Simulation summary

In the lab, AgGaSe2 (I-42d) shows a formation enthalpy of -239.4 kJ/mol (298 K, EMF). According to PBEsol, chalcopyrite silver gallium selenide has a heat of formation of -0.4 eV per atom.
At the PBE+D3 level, magnesium thiogallate (space group C2/c) shows a heat of formation of -1.0 eV per atom.